First-principles data

* CsRbVSe3 (space group C2/m): r2SCAN+rVV10 ⟨V$_{Bader}$⟩(Cs) 39.6 Å³, ⟨V$_{Bader}$⟩(Rb) 29.2 Å³, ⟨V$_{Bader}$⟩(V) 11.6 Å³, ⟨V$_{Bader}$⟩(Se) 42.3 Å³
* SrMgZn2Al2 (space group P-3m1): r2SCAN ⟨V$_{Bader}$⟩(Sr) 20.7 Å³, ⟨V$_{Bader}$⟩(Mg) 6.5 Å³, ⟨V$_{Bader}$⟩(Zn) 28.5 Å³, ⟨V$_{Bader}$⟩(Al) 21.9 Å³
* thulium nickel boride (TmNi4B) (space group P6/mmm, hexagonal): r2SCAN ⟨V$_{Bader}$⟩(Tm) 14.0 Å³, ⟨V$_{Bader}$⟩(Ni) 12.4 Å³, ⟨V$_{Bader}$⟩(B) 7.6 Å³
* La$_{5}$GaBi$_{2}$ (space group Pbam): r2SCAN+rVV10 ⟨V$_{Bader}$⟩(La) 28.5 Å³, ⟨V$_{Bader}$⟩(Ga) 36.7 Å³, ⟨V$_{Bader}$⟩(Bi) 44.1 Å³
* Hf$_{2}$FeCoIr$_{2}$Al$_{2}$ (space group P$\bar{4}$m2): r2SCAN ⟨V$_{Bader}$⟩(Hf) 11.8 Å³, ⟨V$_{Bader}$⟩(Fe) 14.6 Å³, ⟨V$_{Bader}$⟩(Co) 14.5 Å³, ⟨V$_{Bader}$⟩(Ir) 25.9 Å³, ⟨V$_{Bader}$⟩(Al) 6.3 Å³
* SrYGaS$_{4}$ (space group P2$_{1}$/m): r2SCAN ⟨V$_{Bader}$⟩(Sr) 19.3 Å³, ⟨V$_{Bader}$⟩(Y) 15.0 Å³, ⟨V$_{Bader}$⟩(Ga) 11.3 Å³, ⟨V$_{Bader}$⟩(S) 30.1 Å³
* Nb2RuPd (space group P4/mmm): r2SCAN ⟨V$_{Bader}$⟩(Nb) 14.0 Å³, ⟨V$_{Bader}$⟩(Ru) 17.3 Å³, ⟨V$_{Bader}$⟩(Pd) 18.7 Å³
* CoCuP (space group P4/nmm): r2SCAN ⟨V$_{Bader}$⟩(Co) 9.6 Å³, ⟨V$_{Bader}$⟩(Cu) 11.2 Å³, ⟨V$_{Bader}$⟩(P) 14.5 Å³
* Pd$_{2}$Cu$_{4}$Au$_{3}$ (space group C2/m): r2SCAN ⟨V$_{Bader}$⟩(Pd) 15.6 Å³, ⟨V$_{Bader}$⟩(Cu) 11.1 Å³, ⟨V$_{Bader}$⟩(Au) 17.8 Å³
* SrMgCl$_{4}$ (space group I4$_{1}$/a): r2SCAN+rVV10 ⟨V$_{Bader}$⟩(Sr) 18.3 Å³, ⟨V$_{Bader}$⟩(Mg) 6.0 Å³, ⟨V$_{Bader}$⟩(Cl) 32.3 Å³
* Ca$_{2}$Pd$_{6}$Ge (space group P$\bar{3}$m1): r2SCAN ⟨V$_{Bader}$⟩(Ca) 12.8 Å³, ⟨V$_{Bader}$⟩(Pd) 20.2 Å³, ⟨V$_{Bader}$⟩(Ge) 14.3 Å³
* C29H32N4O4 (space group I-4): r2SCAN+rVV10 ⟨V$_{Bader}$⟩(C) 10.0 Å³, ⟨V$_{Bader}$⟩(H) 6.0 Å³, ⟨V$_{Bader}$⟩(O) 14.4 Å³, ⟨V$_{Bader}$⟩(N) 16.8 Å³
* Hf$_{3}$Ga (space group Pm$\bar{3}$m): r2SCAN ⟨V$_{Bader}$⟩(Hf) 18.8 Å³, ⟨V$_{Bader}$⟩(Ga) 22.7 Å³
* MoCu4 (space group I4/mmm): r2SCAN ⟨V$_{Bader}$⟩(Mo) 14.6 Å³, ⟨V$_{Bader}$⟩(Cu) 11.7 Å³
* TlInAt$_{2}$ (space group R$\bar{3}$m): r2SCAN+rVV10 ⟨V$_{Bader}$⟩(Tl) 34.2 Å³, ⟨V$_{Bader}$⟩(In) 32.6 Å³, ⟨V$_{Bader}$⟩(At) 53.0 Å³
* type-I clathrate Sn (space group Pm-3n): r2SCAN ⟨V$_{Bader}$⟩(Sn) 35.7 Å³
* CaAg$_{2}$AlF$_{8}$ (space group P2/m): r2SCAN ⟨V$_{Bader}$⟩(Ag) 17.1 Å³, ⟨V$_{Bader}$⟩(Ca) 12.5 Å³, ⟨V$_{Bader}$⟩(Al) 3.1 Å³, ⟨V$_{Bader}$⟩(F) 14.7 Å³
* Zr$_{4}$AuZn$_{5}$ (space group C2/m): r2SCAN ⟨V$_{Bader}$⟩(Zr) 16.4 Å³, ⟨V$_{Bader}$⟩(Au) 24.2 Å³, ⟨V$_{Bader}$⟩(Zn) 17.8 Å³
* Ba$_{2}$PtBi$_{6}$ (space group P$\bar{3}$m1): r2SCAN+rVV10 ⟨V$_{Bader}$⟩(Ba) 28.0 Å³, ⟨V$_{Bader}$⟩(Pt) 25.0 Å³, ⟨V$_{Bader}$⟩(Bi) 34.4 Å³
* BaZrGe$_{2}$O$_{7}$ (space group C2): r2SCAN ⟨V$_{Bader}$⟩(Ba) 23.3 Å³, ⟨V$_{Bader}$⟩(Zr) 10.5 Å³, ⟨V$_{Bader}$⟩(Ge) 8.1 Å³, ⟨V$_{Bader}$⟩(O) 15.7 Å³
* potassium yttrium gold telluride (KY2AuTe4) (space group Cmcm, orthorhombic): r2SCAN+rVV10 ⟨V$_{Bader}$⟩(K) 20.9 Å³, ⟨V$_{Bader}$⟩(Y) 16.6 Å³, ⟨V$_{Bader}$⟩(Au) 26.3 Å³, ⟨V$_{Bader}$⟩(Te) 43.0 Å³
* Y$_{2}$Pd$_{9}$In (space group P4/mmm): r2SCAN ⟨V$_{Bader}$⟩(Y) 13.1 Å³, ⟨V$_{Bader}$⟩(Pd) 17.8 Å³, ⟨V$_{Bader}$⟩(In) 14.8 Å³
* ZrRu4Sn3 (space group I4/mmm): r2SCAN ⟨V$_{Bader}$⟩(Zr) 12.5 Å³, ⟨V$_{Bader}$⟩(Ru) 18.1 Å³, ⟨V$_{Bader}$⟩(Sn) 15.8 Å³
* Ag$_{3}$Ni$_{3}$PtO$_{8}$ (space group C2/m): r2SCAN+U ⟨V$_{Bader}$⟩(Ag) 20.6 Å³, ⟨V$_{Bader}$⟩(Ni) 7.9 Å³, ⟨V$_{Bader}$⟩(Pt) 11.9 Å³, ⟨V$_{Bader}$⟩(O) 11.4 Å³